With HISS, we obtain for the (110) face of tetragonal Ga2PBi (space group I-42d, tetragonal) (10.4 Å slab) an ionization energy of 5.14 eV. Calculations on the (001) face of monoclinic KAuS3 (space group C2/c, monoclinic) (10.3 Å slab) with HSE06 yield an ionization energy of 5.33 eV. With r2SCAN, we obtain for the (001) face of orthorhombic perovskite lanthanum yttrium oxide (11.7 Å slab) an ionization energy of 4.98 eV. With LDA, we obtain for the (001) face of wolframite indium tantalate (10.3 Å slab) an ionization energy of 7.08 eV. Calculations on the (010) face of monoclinic InAlTe3 (space group Cc, monoclinic) (12.9 Å slab) with PBEsol yield an ionization energy of 5.01 eV. Calculations on the (100) face of orthorhombic InAlO3 (space group Pnma, orthorhombic) (10.5 Å slab) with WC yield an ionization energy of 6.71 eV. Calculations on a nanosheet of monoclinic BiSb2GaSe6 (space group Cm, monoclinic) (2-layer-thick film) with r2SCAN+rVV10 (remark: doubtful) yield an ionization energy of 5.74 eV. With SG4, we obtain for a nanosheet of monoclinic AuTlBr4 (space group C2/m, monoclinic) (3-layer-thick film) an ionization energy of 6.46 eV.